DFT results

Calculations on trigonal B3PSb2 [P3m1, No. 156] with DFT-PBEsol (remark: without LO-TO splitting) yield a highest-frequency Γ mode without LO–TO splitting of 750 cm^-1.

Calculations on orthorhombic HgCd2Se3 [Cmc21, No. 36] with DFT-HSE06 yield a calculated minimum vertical band gap of 1.009 eV.

Calculations on tetragonal Cu2AuLa3 [P4/mmm, No. 123] with DFT-HSE06 yield a calculated electronic band gap of 0.00 eV.

Calculations on tetragonal CuBS2 [I-42d, No. 122] with DFT-PBEsol yield a B0 of 128 GPa.